Calculated properties

1. bixbyite Y₂O₃, aluminum incorporated on the yttrium sublattice (Al_Y), charge +1, spin 1/2, on the Y site with 6 O at a mean 2.28 Å, about C1 symmetry, nucleus: Y with 6 O at 2.23 to 2.39 Å, 2.23 Å from the atom with the most spin: r²SCAN on HSE06 geometries (remark: the isotropic part lacks core polarization) ⁸⁹Y isotropic hyperfine coupling constant 8.80 MHz, Y-89 axial HFCC b (A∥ = a_iso + 2b) 0.21 MHz